First-principles data

A F-on-O substitution paired with a Si-on-La substitution in hexagonal lanthanum oxide (P$\bar{3}$m1, No. 164) (charge +1, spin 1/2, on the O site with 6 La at a mean 2.73 Å, about C1 symmetry, nucleus: La with 7 O at 2.32 to 2.88 Å, 3.76 Å from the atom with the most spin) was studied in r²SCAN on HSE06 geometries (remark: this charge is never the stable one; the cell is far too small for this state), where its net unpaired spin inside the atomic Voronoi polyhedron equals 0.111 electrons.

Within DD-PBE0 on HSE06 geometries, a Cr-on-Sn substitution in rutile tin dioxide (charge -1, spin 3/2, about D2h symmetry, nucleus: Sn with 6 O at 2.04 to 2.09 Å, 3.15 Å from the atom with the most spin, mean of 2 alike) is found to have a net unpaired spin inside the atomic Voronoi polyhedron of 0.005 electrons.

Within PBEsol on HSE06 geometries, a Ca-on-Y substitution paired with a Zr-on-Y substitution in bixbyite yttrium oxide (charge +1, spin 1/2, on the Y site with 6 O at a mean 2.28 Å and the Y site with 6 O at a mean 2.28 Å, about C1 symmetry, nucleus: Y with 6 O at 2.17 to 2.54 Å, 2.54 Å from the atom with the most spin) is found to have a net unpaired spin inside the atomic Voronoi polyhedron of -0.002 electrons.

Cd on Si's site in beta-Si3N4 (P63/m) (charge -1, spin 1/2, about Cs symmetry, nucleus: Cd with 4 N at 2.04 to 2.14 Å, part of the defect, 2.14 Å from the atom with the most spin) was studied in HSE06, where its net unpaired spin inside the atomic Voronoi polyhedron equals 0.006 electrons, its N$_s$↑ − N$_s$↓ in the atom's PAW sphere equals -0.003 electrons, its p contribution to the site's PAW-sphere spin magnetisation equals -0.006 electrons, its atomic d spin population ρ$_d$ (PAW sphere) equals 0.012 electrons and its f-projected spin magnetization within the atom's PAW sphere equals 0.001 electrons.

An Os-on-Hf substitution in monoclinic hafnium oxide (charge 0, spin 1, about C1 symmetry, nucleus: Os with 6 O at 1.94 to 2.17 Å, part of the defect and with the most spin) was studied in DD-PBE0 on HSE06 geometries, where its net unpaired spin inside the atomic Voronoi polyhedron equals 1.520 electrons.

A Hf-on-Al substitution in θ-alumina (charge 0, spin 1/2, on the Al site with 6 O at a mean 1.93 Å, about Cs symmetry, nucleus: Hf with 6 O at 2.04 to 2.25 Å, part of the defect and with the most spin) was studied in r²SCAN on HSE06 geometries, where its net unpaired spin inside the atomic Voronoi polyhedron equals 0.420 electrons.

Tc on Zr's site in monoclinic ZrO2 (P21/c) (charge +1, spin 1, about C1 symmetry, nucleus: Tc with 7 O at 1.92 to 2.17 Å, part of the defect and with the most spin) was studied in r²SCAN on HSE06 geometries, where its net unpaired spin inside the atomic Voronoi polyhedron equals 1.556 electrons.

Within PBEsol on HSE06 geometries, S on C's site next to interstitial O in 4H-SiC (P63mc) (4H polytype, charge +1, spin 1/2, on the quasi-cubic site of C, about C1 symmetry, nucleus: Si with 4 C at 1.81 to 1.89 Å, 1.81 Å from the atom with the most spin) (remark: this charge is never the stable one) is found to have a net unpaired spin inside the atomic Voronoi polyhedron of 0.021 electrons.

Mg on Hf's site next to W on Hf's site in HfZrO4 (Pc) (polar orthorhombic phase, Hf and Zr in alternate (001) planes, charge -1, spin 1/2, about C1 symmetry, nucleus: Zr with 7 O at 2.02 to 2.26 Å, 3.44 Å from the atom with the most spin) was studied in DD-PBE0 on HSE06 geometries, where its net unpaired spin inside the atomic Voronoi polyhedron equals 0.004 electrons.

Within PBEsol on HSE06 geometries, antisite In on the P sublattice in InP (indium phosphide) (charge +1, spin 3/2, about Td symmetry, nucleus: P with 4 In at 2.54 to 2.56 Å, 4.24 Å from the atom with the most spin, mean of 12 alike) is found to have a net unpaired spin inside the atomic Voronoi polyhedron of 0.066 electrons.

A substitutional Bi impurity paired with a substitutional Pt impurity in Si (silicon) (charge 0, spin 1/2, about Cs symmetry, nucleus: Si with 4 Si at 2.35 to 2.36 Å, 3.47 Å from the atom with the most spin) was studied in r²SCAN on HSE06 geometries (remark: the ground state is unsure), where its net unpaired spin inside the atomic Voronoi polyhedron equals 0.032 electrons.

Within r²SCAN on HSE06 geometries, a substitutional S impurity paired with a substitutional S impurity in diamond (carbon) (charge -1, spin 1/2, about Cs symmetry, nucleus: C with 3 C at 1.50 to 1.52 Å and 1 S at 1.78 Å, 1.78 Å from the atom with the most spin, mean of 2 alike) is found to have a net unpaired spin inside the atomic Voronoi polyhedron of 0.037 electrons.

Within PBEsol on HSE06 geometries, Fe on Ga's site next to Zr on Ga's site in beta-Ga2O3 (C2/m) (charge +1, spin 5/2, on the Ga site with 6 O at a mean 2.00 Å and the Ga site with 6 O at a mean 2.00 Å, about C1 symmetry, nucleus: Zr with 6 O at 2.01 to 2.17 Å, part of the defect, 3.13 Å from the atom with the most spin) is found to have a net unpaired spin inside the atomic Voronoi polyhedron of 0.007 electrons.

Within DD-PBE0 on HSE06 geometries, a N-on-P substitution paired with a S-on-P substitution in GaP (gallium phosphide) (charge 0, spin 1/2, about Cs symmetry, nucleus: P with 4 Ga at 2.35 to 2.43 Å, 2.43 Å from the atom with the most spin, mean of 2 alike) (remark: this charge is never the stable one) is found to have a net unpaired spin inside the atomic Voronoi polyhedron of 0.044 electrons.

Within HSE06, a F-on-O substitution paired with antisite N on the O sublattice in sinoite (disilicon dinitride oxide) (charge +1, spin 1/2, about Cs symmetry, nucleus: Si with 1 O at 1.62 Å and 3 N at 1.71 to 1.74 Å, 4.18 Å from the atom with the most spin, mean of 2 alike) is found to have a net unpaired spin inside the atomic Voronoi polyhedron of 0.003 electrons, a p contribution to the site's PAW-sphere spin magnetisation of 0.001 electrons and an atomic d spin population ρ$_d$ (PAW sphere) of 0.001 electrons.

Within HSE06, a substitutional C impurity paired with a substitutional N impurity in Ge (germanium) (at the measured lattice, charge 0, spin 1/2, about C3v symmetry, nucleus: Ge with 4 Ge at 2.45 Å, 5.78 Å from the atom with the most spin, mean of 3 alike) is found to have a net unpaired spin inside the atomic Voronoi polyhedron of 0.015 electrons, a N$_s$↑ − N$_s$↓ in the atom's PAW sphere of 0.001 electrons and a p contribution to the site's PAW-sphere spin magnetisation of 0.008 electrons.

Within DD-PBE0 on HSE06 geometries, P on Si's site next to Si on Hf's site in HfSiO4 (I41/amd) (charge 0, spin 1/2, about C1 symmetry, nucleus: Hf with 8 O at 2.11 to 2.26 Å, 6.21 Å from the atom with the most spin) is found to have a net unpaired spin inside the atomic Voronoi polyhedron of 0.001 electrons.

Within DD-PBE0 on HSE06 geometries, antisite Ga on the As sublattice paired with a S-on-As substitution in GaAs (gallium arsenide) (charge +1, spin 1, about Cs symmetry, nucleus: Ga with 3 As at 2.44 to 2.47 Å and 1 Ga at 2.52 Å, 2.52 Å from the atom with the most spin) (remark: the ground state is unsure) is found to have a net unpaired spin inside the atomic Voronoi polyhedron of 0.141 electrons.

Within HSE06, Tc on Mg's site in MgO (Fm-3m) (charge +1, spin 1, about D4h symmetry, nucleus: Tc with 6 O at 2.05 to 2.12 Å, part of the defect and with the most spin) is found to have a net unpaired spin inside the atomic Voronoi polyhedron of 1.639 electrons, a N$_s$↑ − N$_s$↓ in the atom's PAW sphere of 0.006 electrons, a p contribution to the site's PAW-sphere spin magnetisation of 0.004 electrons, an atomic d spin population ρ$_d$ (PAW sphere) of 1.527 electrons and a f-projected spin magnetization within the atom's PAW sphere of 0.001 electrons.